Calculated properties

## SrP4 in P2_1/c
OFR2 results
reciprocal of the direction-averaged inverse hole effective mass: 0.475 m_e

## SrCaCdAsP in Cmc2_1
SOGGA results
reciprocal of the direction-averaged inverse hole effective mass: 0.209 m_e